Simulation summary

[r2SCAN+rVV10 on rescaled r2SCAN geometries] TiTaN2 (I41/amd), F migration by the interstitial mechanism (remark: not checked against measurements; the real crystal is probably full of vacancies, unlike this ideal one): E_m (3D diffusion, without ZPE) = 1.05 eV, energy barrier to diffusion in 3D with zero-point vibrational energy from r2SCAN = 1.05 eV
[r2SCAN+rVV10 on rescaled r2SCAN geometries] Os (P63/mmc), C_i diffusion (remark: the same calculation in r2SCAN missed its lab check on diffusivities): E_m (3D diffusion, without ZPE) = 1.68 eV, energy barrier to diffusion in 3D with zero-point vibrational energy from r2SCAN = 1.67 eV
[r²SCAN] Ta (Im-3m), N_i diffusion (remark: this method missed its lab check on diffusivities): E_m (3D diffusion, without ZPE) = 1.51 eV, ZPE-corrected migration barrier for 3D diffusion = 1.48 eV
[r2SCAN+rVV10 on rescaled r2SCAN geometries] Ni2Al3 (P-3m1), Ar_i diffusion (remark: not checked against measurements; reaching this path from the most stable site may cost more): E_m (3D diffusion, without ZPE) = 3.25 eV, energy barrier to diffusion in 3D with zero-point vibrational energy from r2SCAN = 3.23 eV
[r2SCAN+rVV10 on rescaled r2SCAN geometries] TaSi2 (P6222), H migration by the interstitial mechanism (remark: not checked against measurements): E_m (3D diffusion, without ZPE) = 0.55 eV, energy barrier to diffusion in 3D with zero-point vibrational energy from r2SCAN = 0.52 eV
[RPBE on rescaled r2SCAN geometries] TaN (P-6m2), Ar_i diffusion, resting state: Ar_N + kicked-out N (remark: not checked against measurements; the small cell strains the interstitial, raising its energy; a lower, broken-up form of the interstitial isn't counted; the small cell strains the saddle, raising its energy; a lower path may have been missed; reaching this path from the most stable site may cost more): E_m (3D diffusion, without ZPE) = 2.78 eV, energy barrier to diffusion in 3D with zero-point vibrational energy from r2SCAN = 2.77 eV
[r²SCAN] Ti2AlC (P63/mmc), N_i diffusion (remark: not checked against measurements; reaching this path from the most stable site may cost more): E_m (3D diffusion, without ZPE) = 3.65 eV, ZPE-corrected migration barrier for 3D diffusion = 3.62 eV
[r2SCAN+rVV10 on rescaled r2SCAN geometries] NbC (Fm-3m), Cl_i diffusion, resting state: Cl_C + kicked-out C (remark: not checked against measurements; the small cell strains the interstitial, raising its energy; the small cell strains the saddle, raising its energy; a lower path may have been missed; reaching this path from the most stable site may cost more): E_m (3D diffusion, without ZPE) = 4.17 eV, energy barrier to diffusion in 3D with zero-point vibrational energy from r2SCAN = 4.17 eV
[r²SCAN] IrSi (Pnma), Br_i diffusion, resting state: Br_Si + kicked-out Si (remark: not checked against measurements; the lowest interstitial has a host atom off its site, which may take a high barrier to reach; the small cell strains the interstitial, raising its energy; the small cell strains the saddle, raising its energy): E_m (3D diffusion, without ZPE) = 1.65 eV, ZPE-corrected migration barrier for 3D diffusion = 1.64 eV
[r²SCAN] CoSi (P213), P_i diffusion, resting state: P_Si + kicked-out Si (remark: not checked against measurements; the barrier for three-dimensional diffusion is at rougher settings; one hop wasn't confirmed by a DFT saddle, so a barrier may be higher; reaching this path from the most stable site may cost more): E_m (3D diffusion, without ZPE) = 0.85 eV, ZPE-corrected migration barrier for 3D diffusion = 0.84 eV
[r2SCAN+rVV10 on rescaled r2SCAN geometries] WC (P-6m2), B_i diffusion, via a kick-out step in which B replaces a lattice C atom (remark: not checked against measurements; a lower path may have been missed): E_m (3D diffusion, without ZPE) = 5.50 eV, energy barrier to diffusion in 3D with zero-point vibrational energy from r2SCAN = 5.48 eV